Calculated properties

compound & system & functional & remark & distance from the Mg solute to the nearest Ir atom [Å] & net Bader charge of the Mg solute [e] & Voronoi volume of the Mg solute [Å³] \\
\hline
magnesium at the coincidence-lattice interface of iridium (111) with the tantalum-terminated (0001) face of WC-type TaN & most stable site, one solute atom per 1.02 nm², matched at 16:13 surface cells, rotated by 13.9°, TaN strained by 2.7% and 2.7% & r²SCAN & an idealized interface, with no sites tried inside the TaN & 2.68 & 1.64 & 14.8 \\